With DFT (r2SCAN), we obtain for an O atom (bonded to 2 In, 1 Ga and 1 Zn; 3.47 Å from the defect) at an O vacancy holding one H (charge -1; as H on metal; the missing O was bonded to 2 In and 1 Ga; nearest metals Ga at 1.9 Å, In at 2.0 Å, In at 2.2 Å, Zn at 3.3 Å and Zn at 3.4 Å) in reduced-density amorphous InGaZnO4 (ρ = 4.75 g cm⁻³) (remark: not checked against measurements; a learned potential made the glass; the structure isn't a minimum in HSE06; metals trap two of the electrons, and in HSE06 such forms are almost never as stable as charge +1; without the cell's charged background, about 0.2 eV higher per unit of positive charge; with the core hole its sign may differ) a ΔE_B(O 1s, initial state) with respect to the pristine-film O average of 0.41 eV and an O 1s binding energy shift in the initial-state approximation, relative to the same atom without the defect of 0.27 eV.